| formula | symmetry | functional | remark | highest phonon wavenumber at q = 0 (without LO–TO splitting) [1/cm] |
|---|---|---|---|---|
| AlCuIrRu | No. 216 | N12 | without LO-TO splitting | 309 |